Computed values

Q: What does optB88-vdW//rev-vdW-DF2 give for Ti(CH₃CH(CH₂)CH₃)I3* + H* → TiI₃* + CH₃CH(CH₃)CH₃* on the Al-terminated Al₃Ti(110) surface (remark: the same calculation in rev-vdW-DF2 missed its lab check; the path may rise further; only an estimate, as no saddle converged)?
A: The E_act vs. separately adsorbed reactants is 0.74 eV.

Q: What does transition-state theory on r2SCAN+rVV10 (no better than guessing on published processes) give for the initial uptake of tricarbonyl(trimethylenemethane)ruthenium after the inhibitor CF3COOH (100 Pa; a full layer wherever it stays) on bare Ru(0001) as against amorphous SiO₂ with 4.1 × 10¹⁴ OH/cm² (precursor at 10 Pa) (remark: this method missed its lab check on sticking probabilities; first steps on ideal surfaces, not a film's selectivity; one patch of a glass that a learned potential made; the reference surface relaxed to a lower form; the slab has a lower form; this approach missed its lab check on selectivity)?
A: The log10 of the ratio of the uptake rate on Ru(0001) to that on SiO₂ at 150 °C is -30.2.

Q: What does r2SCAN+SOC give for Lu₅Sn₃ in P6₃/mcm (r2SCAN structure)?
A: The ballistic-limit conductance per cross-sectional area, current crossing the (0001) plane is 0.208 ×10¹⁵ S/m², the ballistic-limit conductance per cross-sectional area, current crossing the (101̄0) plane is 0.163 ×10¹⁵ S/m², the ballistic-limit conductance per cross-sectional area, current crossing the (112̄0) plane is 0.166 ×10¹⁵ S/m² and the ballistic-limit conductance per cross-sectional area, current crossing the (101̄1) plane is 0.194 ×10¹⁵ S/m².

Q: What does hybrid DFT (HSE06) give for P replacing O in monoclinic HfO₂ in P2₁/c (on the O site with 3 Hf neighbours at a mean 2.08 Å, net spin 1 μB at charge +2 and 0 μB at charge +1, in a metastable form at charge +1) (remark: it has rearranged away from the named sites; one charge is never the lowest (negative U); the host also self-traps holes; such values missed their lab check)?
A: The free-to-bound emission linewidth at 0 K (hole capture in charge state +1) is 0.50 eV.

Task: estimate the transition-state theory on ωB97M(2)//PBE0-D3(BJ) result for the gas-phase reaction SbH2(NiPr2) → SbH + HNiPr2 (remark: not checked against measurements; the products need a change of spin).
Answer: log10 k∞ (s⁻¹) at 200 °C -5.0, log10 k∞ (s⁻¹) at 300 °C -1.8 and log10 k∞ (s⁻¹) at 400 °C 0.5

Task: estimate the rev-vdW-DF2 result for the elementary step SiHN(CH₃)₂* + * → SiN(CH₃)₂* + H* on Mo(321).
Answer: Si-H separation at the saddle point for the dissociating bond 2.05 angstrom, TS imaginary mode frequency with a frozen slab (absolute value) 595 cm^-1, q_ads(TS), net Bader charge -0.57 e and zero-point energy correction to the forward activation energy -0.06 eV

Task: estimate the LAK ΔSCF on r2SCAN geometries result for a Hf atom (bonded to 5 O at 2.09 to 2.20 Å and 1 B at 2.36 Å; bonded to the added B; 2.7 Å into the orthorhombic Hf0.5Zr0.5O2 from the electrode's outer plane that the polarization points towards) at interstitial B (1.6 Å into the orthorhombic Hf0.5Zr0.5O2 from the electrode's outer plane that the polarization points towards) in a stack of orthorhombic Hf₀.₅Zr₀.₅O₂ sandwiched between two TiN(111) electrodes with 5.6 extra O/nm² (remark: atoms' shifts narrowly missed their lab check; one small model of the interface; the oxide has a head-to-head domain wall; includes a wider rearrangement of the stack; atoms move off their sites; without the defect, a final state screened by an electron from the metal, up to 1 eV under the poorly screened one; a final state screened by an electron from the metal, up to 1 eV under the poorly screened one; the frozen core made Hf's shifts 21% too large in test molecules).
Answer: defect-induced shift in the Hf 4f binding energy of the same atom -1.09 eV

Q: What does r2SCAN+rVV10 give for the reaction SiCl2(g) + H* → SiHCl2* (insertion in a surface bond) at a surface Si atom on H-covered Si(111) (1.15 nm² cell) (remark: not checked against measurements)?
A: The forward reaction barrier from the adsorbed state is 0.37 eV, the ETS relative to separated reactants is -0.02 eV, the reverse activation barrier Ea(rev) is 1.92 eV and the overall activation energy, largest rise from any state to a later one is 0.37 eV.

Task: estimate the harmonic transition-state theory on RPBE//rev-vdW-DF2 result for the reaction Ti(N(CH3)2)Cl* → TiCl* + N(CH3)2* on Si-terminated C49-TiSi2(021) (axes a < c < b).
Answer: log10(kf/s⁻¹) at 200 °C 13.0, log10(kf/s⁻¹) at 300 °C 13.1, log10(kf/s⁻¹) at 400 °C 13.1 and log10 of the backward rate constant in site⁻¹ s⁻¹ at 300 °C and unit coverages 11.3

Q: What does PBE0-D3(BJ)//ωB97X-D3(BJ) give for the gas-phase dissociative electron attachment e⁻ + InMe2Et → InMeEt + CH3⁻ (remark: not checked against measurements)?
A: The Eth (thermochemical, 0 K) is 2.65 eV.

Task: estimate the PBE0-D3(BJ)//ωB97X-D3(BJ) result for the gas-phase dissociative ionization e⁻ + ZnMe2(PMe3) → ZnMe2⁺ + PMe3 + 2 e⁻ (remark: not checked against measurements).
Answer: Eth (thermochemical, 0 K) 9.15 eV

Task: estimate the HSE06 ΔSCF on r2SCAN+rVV10 geometries result for a C atom (bonded to H, N and C; one of 2 alike) of intact adsorbed pyridine on bare AlN(10-10) (coverage 1.08 per nm²) (remark: not checked against measurements; less sure, as electrons probably drifted into a level that the hole pulls down).
Answer: core-level C 1s binding-energy shift (relative to C bonded to H, N and C in gaseous pyridine) -0.04 eV

Q: What does rev-vdW-DF2 give for HfCp2Me2 adsorbed on bare RuO2(110) (coverage 0.85 per nm², reacted: split into HfC10H10 (on O and Ru) and C2H6 (unbound), 3 Hf-C bonds opened and 1 C-C bond formed) (remark: the same calculation in r2SCAN+rVV10 missed its lab check; other products may be lower)?
A: The reactive adsorption energy from the gas (negative if exothermic) is -5.21 eV.

Q: What does DFT (r2SCAN) give for Si₃Ge:B (P-4m2, [B] = 3.8×10²⁰ cm⁻³, 3.12% of Ge sites) (ordered alloy, periodic array of neutral dopants, at the undoped r2SCAN lattice, no spin-orbit coupling) (remark: not checked against measurements)?
A: The εv − εF is 0.185 eV and the εc − εF is 0.742 eV.

Task: estimate the ωB97M-V//r2SCAN+rVV10 result for the reaction O-AlMe2* + H2O2 → O-AlMe(OMe)* + H2O (oxidant's insertion; following O-H* + AlMe3 → O-AlMe2* + CH4; the grafted Al is bonded to one O and one OH of the surface) on hydroxylated α-Al2O3(0001), with 15.3 bridging OH per nm² (1.37 nm² cell) (remark: not checked against measurements).
Answer: forward reaction barrier from the adsorbed state 0.88 eV, ETS relative to separated reactants 0.12 eV, energy barrier of the reverse surface reaction, from adsorbed products 4.89 eV and overall energy barrier including desorption (largest rise from any state to a later one) 0.88 eV

Task: estimate the r2SCAN+rVV10 result for the ligand transfer F* + SiCl3(CH3) → Cl* + SiFCl2(CH3), which hands Cl to a top Al atom (originally bonded to 6 F) on α-AlF3(01-12) at its sixfold site (1.92 nm² cell) (remark: this method missed its lab check on barriers; a higher saddle may lie on the way; the barrier may be largely the molecule's release from another site; the saddle may be that of another motion).
Answer: intrinsic barrier from the adsorbed state 0.67 eV, transition state energy with respect to the separated reactants -0.19 eV, transition-state energy relative to the adsorbed products 1.27 eV and overall barrier including desorption (largest rise from any state to a later one) 1.29 eV

Task: estimate the B3LYP-D4/C-PCM with no outer waters result for [Ni(C₅H₅N)(H₂O)₅]²⁺ dissolved in water (octahedral, triplet, ligand bound by 1 ring N; ligand, in any protonation state: pyridine).
Answer: O–H distance for the bond involving the most positive hydrogen atom 0.971 angstrom, zero-point energy (ZPE) 565.6 kJ mol⁻¹ and coordination number of the Ni center 6

Task: estimate the r2SCAN+rVV10 with PBEsol's Born charges and ε∞ result for TiO₂ (rutile, 12 f.u.) with Ga-for-Ti substitution (×3) and interstitial Ga (×1) (lowest arrangement found, stress-free, space group P1, the ideal rutile cell's axes a ≤ b, single domain at 0 K and fixed strain) (remark: this method missed its lab check; the rutile cell can't hold a distortion that may lower it; undoped rutile TiO2 comes out much too soft).
Answer: lowest principal static k-value 48.9, second-largest eigenvalue of the total (electronic + ionic) dielectric tensor 58.4 and largest principal static dielectric constant 86.4

Task: estimate the rev-vdW-DF2 result for an adlayer of atomic I on Mo/N-terminated β-Mo2N(001) (1.08 nm² cell).
Answer: φ (coverage 3.7 nm⁻²) 4.09 eV, mean atoms-in-molecules (Bader) net charge per adsorbate at 3.7 per square nanometre -0.41 e, φ (coverage 4.6 nm⁻²) 4.14 eV, mean atoms-in-molecules (Bader) net charge per adsorbate at 4.6 per square nanometre -0.40 e, φ (coverage 5.6 nm⁻²) 4.16 eV and mean atoms-in-molecules (Bader) net charge per adsorbate at 5.6 per square nanometre -0.40 e

Task: estimate the r2SCAN+rVV10 result for a slab model of the tetragonal ZrO₂ (110) surface (P42/nmc, free-standing, 6 cation layers) (indexed on a 3.6 × 3.6 × 5.2 Å cell, bare) (remark: not checked against measurements; it may have no barrier to the lower form; only metastable).
Answer: mean cation–anion bond length in cation layer 1 (numbered from the surface, average of the two faces) 2.086 angstrom, mean cation–anion bond length in cation layer 2 (numbered from the surface, average of the two faces) 2.153 angstrom and mean cation–anion bond length in cation layer 3 (numbered from the surface, average of the two faces) 2.155 angstrom

Q: What does DFT (r2SCAN) give for an O vacancy holding one H in amorphous In-Ga-Zn oxide (In:Ga:Zn = 1:2:1) (charge 0, with H bonded to Ga at 1.59 Å, Zn at 1.78 Å, and 2.15 Å from the nearest O) (remark: a learned potential made the glass)?
A: The QB(H) is -0.50 e.

Task: estimate the harmonic transition-state theory on r2SCAN+rVV10//rev-vdW-DF2 result for the elementary step MoI₄(ads) + H(ads) → MoI₃(ads) + HI(ads) on the Si-terminated (110) surface of Mo₃Si (remark: the same calculation in rev-vdW-DF2 missed its lab check on barriers; the barrier may be too low, as DFT didn't follow the whole path).
Answer: common logarithm of the rate constant of the forward reaction in s⁻¹ per site, at 200 °C and unit coverages -2.8, common logarithm of the rate constant of the forward reaction in s⁻¹ per site, at 300 °C and unit coverages 0.3, common logarithm of the rate constant of the forward reaction in s⁻¹ per site, at 400 °C and unit coverages 2.5 and log10 of the backward rate constant in site⁻¹ s⁻¹ at 300 °C and unit coverages 0.3

Q: What does r2SCAN+rVV10 give for an α-In2Se3-type monolayer of In2Se3 in its polar form (the polar form is taken with its fourfold metal below and sixfold above, in an applied vertical field D/ε0, positive upward, atoms held fixed) (remark: not checked against measurements)?
A: The out-of-plane electronic polarisability per unit area over ε_0 (gradient of the potential step against field) is 8.38 angstrom.

Task: estimate the DFT (PBEsol) result for a single Mo adatom on one layer of pseudomorphic Pd on W(110) (remark: the same calculation in r2SCAN+rVV10 missed its lab check on metal adatoms; functionals disagree on its spin; the added element's arrangement is assumed).
Answer: Ead, free-atom reference (negative for exothermic adsorption) -3.365 eV

Q: What does scalar-relativistic CCSD(T) give for the isolated neutral O–I diatomic system (lowest electronic state found, relative to the separate atoms) (remark: not checked against measurements)?
A: The pair potential V(r) at r = 0.5 Å is 858.1 eV, the pair potential V(r) at r = 0.6 Å is 486.3 eV, the pair potential V(r) at r = 0.7 Å is 293.2 eV, the pair potential V(r) at r = 0.8 Å is 184.8 eV, the pair potential V(r) at r = 0.9 Å is 117.3 eV and the pair potential V(r) at r = 1 Å is 71.17 eV.

Task: estimate the rev-vdW-DF2 result for CH3NC(CH3)NCH adsorbed on Co/Si-terminated CoSi(100) (remark: this method missed its lab check).
Answer: ΔEf (vs. CH₄(g), NH₃(g), H₂(g)) 3.73 eV

Task: estimate the B2GP-PLYP-D3(BJ)//ωB97X-D3(BJ) result for the gas-phase dissociative ionization e⁻ + TiCl2(NH2)2 → TiCl2(NH2)⁺ + NH2 + 2 e⁻ (remark: not checked against measurements).
Answer: Eth (thermochemical, 0 K) 11.45 eV

Task: estimate the PBEsol ΔSCF on HSE06 geometries result for a Zn atom (bonded to 2 O at 1.92 to 2.04 Å and 1 In at 2.60 Å; 1.5 Å from the defect's centre; 2.5 Å into the amorphous In3GaZn2O8 from the interface) at an O vacancy (charge 0; 2.8 Å into the amorphous In3GaZn2O8 from the interface) in a stack of amorphous Al₂O₃ film on amorphous In₃GaZn₂O₈ (remark: atoms' shifts narrowly missed their lab check; one small model of the interface; includes a wider rearrangement of the stack).
Answer: EB − ⟨EB⟩ for Zn 2p (average taken inside the amorphous In₃GaZn₂O₈ without the defect) 0.11 eV, initial-state contribution to the Zn 2p core-level shift relative to the mean line position inside defect-free amorphous In₃GaZn₂O₈ 0.74 eV and Zn 2p CLS, screening part (ref. mean line inside defect-free a-In₃GaZn₂O₈) -0.63 eV

Task: estimate the a mean-field microkinetic model on rev-vdW-DF2 (worse than guessing on published processes) result for thermal ALD of RuAl on Al-terminated RuAl(100) from Ru3(CO)12, then AlH3(N(CH3)3) (doses: 10 Pa for 2 s then 100 Pa for 10 s, with 5 s purges) (remark: this model missed its lab check; growth from the precursor alone may be false; the model has no sink for the precursor's carbon, so any that stays limits growth; some by-products' volatility is assumed; the cycles deposit an excess of the co-reactant's metal, with solid Al2O3 favoured; the co-reactant alone keeps depositing its own metal).
Answer: net growth per cycle (GPC) of Al at 200 °C 14 atoms/nm², net growth per cycle (GPC) of Ru at 200 °C 0.00 atoms/nm², net growth per cycle (GPC) of Al at 300 °C 2600 atoms/nm² and net growth per cycle (GPC) of Ru at 300 °C 0.00 atoms/nm²

Task: estimate the r2SCAN+rVV10 result for W_3 cluster on α-cristobalite SiO₂(101) with 4.9 single silanols per nm² (lowest heaped or upright form).
Answer: shortest W-W internuclear distance in the cluster 2.22 angstrom, d_min(O_surf) 2.24 angstrom, cluster net charge from Bader analysis 0.17 e, μ_spin(cluster), Hirshfeld 0.0 Bohr magnetons and adhesion energy relative to the free cluster frozen in its supported geometry (positive = bound) 1.78 eV

Task: estimate the transition-state theory on rev-vdW-DF2//r2SCAN+rVV10 result for the reaction Ru(tmm)(CO)3 → Ru(tmm)(CO)2* + CO* (Ru(tmm)(CO)3 = tricarbonyl(trimethylenemethane)ruthenium) at a full inhibitor layer of benzotriazole (bound by benzotriazole → C6H4N3* + ½ H2; 4.7 per nm²), less one molecule per cell, on bare Cu(111) (1.48 nm² cell, gas at 10 Pa) (remark: not checked against measurements; the inhibitors move aside, over an unknown barrier; the product can fall back, so it assumes a further step that takes 1 s; with estimated vibrations).
Answer: common logarithm of the net per-site reaction rate in s⁻¹ at 150 °C, competition from other reactions ignored -36.1, common logarithm of the net per-site reaction rate in s⁻¹ at 250 °C, competition from other reactions ignored -31.8 and common logarithm of the net per-site reaction rate in s⁻¹ at 350 °C, competition from other reactions ignored -28.7

Task: estimate the hybrid DFT (HSE06) result for F_O in low-density a-InGaZnO₄ (4.75 g/cm³) (at an O site originally bonded to Zn at 2.06 Å, In at 2.07 Å, In at 2.09 Å) (remark: a learned potential made the glass; not checked against measurements; one site in one model).
Answer: (+1/-1) defect level below the bottom of the conduction band 0.07 eV